{"formula": "a Si dangling bond (backed by three C) with added O near the interface of SiO2 on the polar faces of 4H-SiC (model 3)", "case": "0.7 Å into the 4H-SiC from interface 1, the Si face, (0001), of 4H-SiC against SiO2", "xc": "hybrid DFT (HSE06)", "remark": "one site in one model; the passivant also bonds to other atoms; the defect moves or rebonds away from this site", "net spin magnetic moment in charge state +1 [μB]": 0.00, "O–C bond length, the shortest bond of the O atom, in charge state +1 [angstrom]": 1.545, "intrinsic atomic orbital (IAO) partial charge of O in charge state +1 [e]": -0.62}
{"formula": "a Si vacancy near the interface of SiO2 on Si0.5Ge0.5(001) strained to Si", "case": "0.6 Å into the amorphous SiO2 from interface 1, at a site bonded to 1 Ge + 2 O + 1 Si", "xc": "hybrid DFT (HSE06)", "remark": "one site in one model; its rebonding leaves an atom further out short of a bond", "net spin magnetic moment in charge state -2 [μB]": 0.00, "shortest distance between neighbouring atoms across the vacancy, Si-Ge, charge state -2 [angstrom]": 2.48}
{"formula": "missing O atom near the interface of a HfO2 film on GaAs(110)", "case": "d = 3.2 Å from interface 1 (upper GaAs(110)/a-HfO2 interface) into amorphous HfO2, coordinated by 4 Hf", "xc": "hybrid DFT (HSE06)", "remark": "one site in one model", "net spin magnetic moment in charge state +2 [μB]": 0.00, "d(Hf–Hf), shortest across the vacancy in the +2 charge state [angstrom]": 3.75}
{"formula": "an O vacancy near the interface of orthorhombic HfO2(100) on amorphous SiO2", "case": "1.8 Å into the orthorhombic HfO2 from interface 1, at a site bonded to 3 Hf", "xc": "hybrid DFT (HSE06)", "remark": "one site in one model", "net spin magnetic moment in charge state -2 [μB]": 0.00, "d(Hf–Hf), shortest across the vacancy in the -2 charge state [angstrom]": 3.34}